Simulation summary

Hg2Zn3Se4Te (R3m), (010) surface, 8.4 Å film by HSE06 → electron affinity 4.14 eV
Ca2O2Cl3 (C2/m), (010) surface, 8.0 Å film by HSE06 → electron affinity 6.26 eV
(11-20)-oriented Cd2Zn3S3Se2 surface (R3m, #160), 4.0 Å thick by GGA-PBEsol → electron affinity 3.65 eV
(11-20)-oriented AlBN2 surface (R3m, #160), 7.1 Å thick by sX-LDA → electron affinity 2.65 eV
TiGeO4 (C2/m), (100) surface, 4.7 Å film by GGA-PBEsol → electron affinity 4.43 eV
(11-20)-oriented NaAg2TlSe2 surface (P-3m1, #164), 4.5 Å thick by GGA-PBEsol → electron affinity 3.12 eV
(001)-oriented Ba2CaS3 surface (Immm, #71), 13.0 Å thick by HSE06 → electron affinity 1.12 eV
(100)-oriented HgZn4Te5 surface (I-4m2, #119), 6.5 Å thick by r²SCAN → electron affinity 3.63 eV